DFT results

With rev-vdW-DF2, we obtain for arsenic pentaselenide (space group C2/m) (on the lattice of As2Te5) an average nearest-neighbour interatomic distance of 2.556 angstrom and an average distance from the Se site to its first coordination shell of 2.659 angstrom.

Calculations on Sn3Zn2Te5 (space group R-3m) (on the lattice of Pb3Zn2Te5) with DFT-r2SCAN yield an average nearest-neighbour interatomic distance of 3.089 angstrom and a mean bond length between the Sn site and its 6 nearest neighbours of 3.192 angstrom.

With DFT-PBEsol, we obtain for strontium hexafluoroplumbate (space group R-3) (on the lattice of SrSnF6) an average nearest-neighbour interatomic distance of 2.120 angstrom and a mean bond length between the Pb site and its 6 nearest neighbours of 2.080 angstrom.

Calculations on ZrW2NbC4 (space group C2/m) (+2.4% biaxial strain in the (001) plane, other dimensions held) with DFT-r2SCAN yield an average nearest-neighbour interatomic distance of 2.202 angstrom, a shortest Nb nearest-neighbour distance of 2.267 angstrom and a longest Nb–neighbour distance in the first coordination sphere of 2.304 angstrom.

Calculations on cadmium indium sulfide (space group R3m) (on the lattice of ZnIn2S4) with r2SCAN+D3(BJ) yield an average nearest-neighbour interatomic distance of 2.476 angstrom and a mean bond length between the Cd site and its 4 nearest neighbours of 2.475 angstrom.

Calculations on Sr6IrO (space group P-31m) (on the lattice of Ba6IrO) with DFT-r2SCAN yield an average nearest-neighbour interatomic distance of 2.776 angstrom and a mean bond length between the Sr site and its 2 nearest neighbours of 2.840 angstrom.

Calculations on AuInO2 (space group P6_3/mmc) (on the lattice of AuBiO2) with DFT-r2SCAN yield an average nearest-neighbour interatomic distance of 2.157 angstrom and a mean bond length between the In site and its 6 nearest neighbours of 2.364 angstrom.

With DFT-r2SCAN, we obtain for cobalt monoboride (space group Pnma) (+4.5% shear strain between [100] and [010]) an average nearest-neighbour interatomic distance of 1.944 angstrom, a shortest Co nearest-neighbour distance of 2.061 angstrom and a longest Co–neighbour distance in the first coordination sphere of 2.179 angstrom.

With DFT-r2SCAN, we obtain for δ-Pd2Al3 (space group P-3m1) (+1.12% shear strain between [0001] and [11-20]) an average nearest-neighbour interatomic distance of 2.529 angstrom, a shortest Pd nearest-neighbour distance of 2.521 angstrom and a longest Pd–neighbour distance in the first coordination sphere of 2.931 angstrom.

With r2SCAN+D3(BJ), we obtain for CH8N4O4Se (space group P-1) (on the lattice of CH8N4O4S) an average nearest-neighbour interatomic distance of 1.217 angstrom and a mean bond length between the Se site and its 4 nearest neighbours of 1.648 angstrom.

With DFT-r2SCAN, we obtain for LaScAl2O6 (space group P4/mmm) (+2.25% shear strain between [100] and [001]) an average nearest-neighbour interatomic distance of 1.995 angstrom, a shortest Sc nearest-neighbour distance of 2.545 angstrom and a longest Sc–neighbour distance in the first coordination sphere of 2.621 angstrom.

With DFT-r2SCAN, we obtain for Hg2ZnSb2 (space group P3m1) (+1% biaxial strain in the (0001) plane, other dimensions held) an average nearest-neighbour interatomic distance of 2.883 angstrom, a shortest Sb nearest-neighbour distance of 2.783 angstrom and a longest Sb–neighbour distance in the first coordination sphere of 3.176 angstrom.

With DFT-r2SCAN, we obtain for Hf3Si5Ge (space group C2) (on the lattice of Ti3Si5Ge) an average nearest-neighbour interatomic distance of 2.562 angstrom and a mean bond length between the Hf site and its 10 nearest neighbours of 2.686 angstrom.

Calculations on CeNF (space group R-3m) (on the lattice of ThNF) with DFT-HSE06 yield an average nearest-neighbour interatomic distance of 2.287 angstrom and a mean bond length between the Ce site and its 8 nearest neighbours of 2.489 angstrom.

With DFT-r2SCAN, we obtain for Al7N3Sb2As2 (space group P1) (on the lattice of Ga7N3Sb2As2) an average nearest-neighbour interatomic distance of 2.164 angstrom and an average distance from the Al site to its first coordination shell of 2.133 angstrom.

Calculations on beta-indium monoselenide (space group P6_3/mmc) (+2% biaxial strain in the (0001) plane, other dimensions held) with r2SCAN+D3(BJ) yield an average nearest-neighbour interatomic distance of 2.666 angstrom, a shortest In nearest-neighbour distance of 2.666 angstrom and a longest In–neighbour distance in the first coordination sphere of 2.798 angstrom.

With DFT-PBEsol, we obtain for Fe2AlB2 MAB phase (+2.4% biaxial strain in the (001) plane, other dimensions held) an average nearest-neighbour interatomic distance of 2.032 angstrom, a shortest Al nearest-neighbour distance of 2.330 angstrom and a longest Al–neighbour distance in the first coordination sphere of 2.330 angstrom.

Calculations on Ti6Mo7 (space group R-3m) (on the lattice of Ti6Cr7) with DFT-PBEsol yield an average nearest-neighbour interatomic distance of 2.456 angstrom and an average distance from the Mo site to its first coordination shell of 2.627 angstrom.

Calculations on WNi4Ag3 (space group I4/mmm) (on the lattice of WPt4Ag3) with DFT-r2SCAN yield an average nearest-neighbour interatomic distance of 2.675 angstrom and a mean bond length between the Ni site and its 12 nearest neighbours of 2.835 angstrom.

With r2SCAN+D3(BJ), we obtain for HfTa2Pt2S10 (space group C2/m) (+4.5% biaxial strain in the (001) plane, other dimensions held) an average nearest-neighbour interatomic distance of 2.428 angstrom, a shortest Pt nearest-neighbour distance of 2.386 angstrom and a longest Pt–neighbour distance in the first coordination sphere of 2.420 angstrom.

With DFT-PBEsol, we obtain for TiMn2In (space group P4/mmm) (on the lattice of TiMn2Al) (remark: doubtful) an average nearest-neighbour interatomic distance of 2.549 angstrom and a mean bond length between the In site and its 8 nearest neighbours of 2.549 angstrom.

Calculations on Hg4ZnSe4Te (space group Imm2) (+2% biaxial strain in the (001) plane, other dimensions held) with DFT-r2SCAN yield an average nearest-neighbour interatomic distance of 2.679 angstrom, a shortest Hg nearest-neighbour distance of 2.712 angstrom and a longest Hg–neighbour distance in the first coordination sphere of 2.842 angstrom.

Calculations on Si5Se5S (space group Cm) (on the lattice of Ge5Se5S) with DFT-PBEsol yield an average nearest-neighbour interatomic distance of 2.457 angstrom and a mean bond length between the Si site and its 6 nearest neighbours of 2.691 angstrom.

Calculations on Cd2SnSe3S (space group Cm) (+3.6% uniaxial strain along [001], other dimensions held) with DFT-HSE06 yield an average nearest-neighbour interatomic distance of 2.517 angstrom, a shortest Cd nearest-neighbour distance of 2.580 angstrom and a longest Cd–neighbour distance in the first coordination sphere of 2.689 angstrom.